Calculated properties

AgLaSn in P63/mmc
functional: DFT (PBEsol)
ρλ product along [001]: 63.27 10⁻¹⁶ Ω m²

Y2Cu3Zn in R-3m
functional: DFT (r2SCAN)
ρλ product along [001]: 11.46 10⁻¹⁶ Ω m²